| Formula | Space group | Theory | Density [g/cm³] | Mean distance to the nearest neighbour [Å] | Lattice constant a [Å] | Lattice constant b [Å] | Lattice constant c [Å] | Β of the conventional cell [°] |
|---|---|---|---|---|---|---|---|---|
| W₃TaGe₂Si₆ | #12 | DFT-PBE | 10.07 | 2.652 | 8.680 | 3.273 | 12.71 | 107.1 |